DFT results

Task: estimate the r²SCAN+U result for trigonal LaCoTeO<sub>6</sub> (space group P312, #149).
Answer: calculated V(∂E<sub>g</sub>^dir/∂V) -2.80 eV and bulk modulus under hydrostatic loading 153 GPa

Q: What does r2SCAN give for fluorite-type NiSi<sub>2</sub>?
A: The interband part of Im ε(ω) at a photon energy of 3 eV is 30 and the interband part of Im ε(ω) at a photon energy of 5 eV is 13.

Task: estimate the r²SCAN+rVV10 result for tetragonal Cu<sub>2</sub>TeBr (space group P4mm, #99).
Answer: mean Bader atomic volume of copper 13.3 Å3, mean Bader atomic volume of tellurium 34.2 Å3 and mean Bader atomic volume of bromine 30.6 Å3

Task: estimate the r2SCAN result for the 193Ir Mössbauer effect in tetragonal BaMg<sub>2</sub>IrGe (barium magnesium iridium germanide) (space group P4/mmm, #123).
Answer: isomer shift (IS) at the Ir site relative to Ir metal 0.37 mm/s